First-principles data

Q: What does binary-encounter-Bethe (BEB) theory on G0W0 levels//ωB97X-D3(BJ) give for gaseous SiH2(OMe) (name: dihydrido(methoxo)silicon) (remark: this method missed its lab check)?
A: The peak total electron-impact ionization cross section is 8.82 Å².

Q: What does binary-encounter-Bethe (BEB) theory on Hartree-Fock orbitals with an ωB97M-V threshold give for gaseous PCl2(OtBu) (name: (tert-butoxy)dichlorophosphine) (remark: this method missed its lab check)?
A: The peak total electron-impact ionization cross section is 20.2 Å².

Task: estimate the binary-encounter-Bethe (BEB) theory on G0W0 levels//ωB97X-D3(BJ) result for gaseous PbCl4 (name: lead tetrachloride) (remark: this method missed its lab check; too low, as an outer core shell is left out).
Answer: peak total electron-impact ionization cross section 16.7 Å²

Task: estimate the binary-encounter-Bethe (BEB) theory on G0W0 levels//ωB97X-D3(BJ) result for gaseous Hmmp (name: 1-methoxy-2-methyl-2-propanol) (remark: this method missed its lab check).
Answer: peak total electron-impact ionization cross section 17.8 Å²

Q: What does binary-encounter-Bethe (BEB) theory on G0W0 levels//ωB97X-D3(BJ) give for gaseous GaMe2(OiPr) (name: isopropoxodimethylgallium) (remark: this method missed its lab check)?
A: The peak total electron-impact ionization cross section is 20.2 Å².

Q: What does binary-encounter-Bethe (BEB) theory on G0W0 levels//ωB97X-D3(BJ) give for gaseous CoO(OH) (name: hydroxooxocobalt) (remark: not checked against measurements)?
A: The peak total electron-impact ionization cross section is 7.24 Å² and the electron energy at the peak of the ionization cross section is 104 eV.

Q: What does binary-encounter-Bethe (BEB) theory on G0W0 levels//ωB97X-D3(BJ) give for gaseous HfCl2Br (name: bromodichlorohafnium) (remark: not checked against measurements)?
A: The peak total electron-impact ionization cross section is 15.4 Å² and the electron energy at the peak of the ionization cross section is 64 eV.

Q: What does binary-encounter-Bethe (BEB) theory on Hartree-Fock orbitals with an ωB97M-V threshold give for gaseous SiF3(OSiH3) (name: trifluoro(siloxy)silane) (remark: this method missed its lab check)?
A: The peak total electron-impact ionization cross section is 9.51 Å².